DFT results

DFT (PBE) gives BiCaFeO6Pb in No. 216 an E_f of -1.33 eV atom⁻¹.